{"formula": "OH-terminated α-cristobalite SiO2(101) with 4.9 single Si-OH groups per nm²", "case": "band of the antisymmetric C-H stretch of CH3 bonded to N (the highest in wavenumber of 3 such; 3 modes per cell) at the reacting site after the step Hf-O-H* + SiH(NMe2)3 → Hf-O-SiH(NMe2)2* + HNMe2 (earlier: HfCl4 binds at O-H and loses Cl as HCl, then H2O replaces the grafted group's Cl with OH, releasing HCl (three times)), computational cell 1.6 nm² in area", "xc": "DFT (PBEsol)", "remark": "not checked against measurements; the product may have lower forms; rough, from few k-points", "per-cell infrared absorption intensity summed over x and y in the surface plane [km/mol]": 13}
{"formula": "clean Si0.25Ge0.75(001)-2×1 slab", "case": "band of the torsion of BH2 bonded to Si (one mode per cell) at the reacting site after the step BH3(g) → BH2* + H* (at the two atoms of one dimer (bare Si and bare Si)), computational cell 2.5 nm² in area", "xc": "r²SCAN+rVV10", "remark": "not checked against measurements; the product may have lower forms", "infrared intensity I⊥ (per cell, field perpendicular to the surface plane) [km/mol]": 0.0}
{"formula": "bare Mo(110)", "case": "band of the C-H stretch of CH2 bonded to three Mo (the lower in wavenumber of 2 such; one mode per cell) at the reacting site after the step Me* → CH2* + H* (earlier: Me is adsorbed alone), 1.1 nm² cell", "xc": "rev-vdW-DF2", "remark": "not checked against measurements; the product may have lower forms", "infrared intensity I⊥ (per cell, field perpendicular to the surface plane) [km/mol]": 0.4}
{"formula": "otherwise H-covered Ge(001)-2×1, with its top layer of Si", "case": "band of the Si-H stretch of SiH bonded to Cl and two Ge (one mode per cell) at the reacting site before the step Cl* + H* → HCl(g) (with both atoms from the first of two neighbouring top atoms that aren't dimerised (SiH-Cl and SiH-H); each site atom also has an outer H), 2.6 nm² cell", "xc": "r²SCAN+rVV10", "remark": "not checked against measurements", "infrared intensity I⊥ (per cell, field perpendicular to the surface plane) [km/mol]": 0.1}